Calculated properties

Calculations on rhombohedral La<sub>2</sub>TeBr<sub>2</sub> (R-3m, rhombohedral) with r²SCAN+rVV10, from the optical spectrum yield a plasma energy of the free electrons of 3.03 eV.
Calculations on tetragonal GaCu<sub>32</sub>Li<sub>16</sub>Ge<sub>3</sub>Si<sub>12</sub> (I4mm, tetragonal) with r²SCAN, from the optical spectrum yield a plasma energy of the free electrons of 4.73 eV.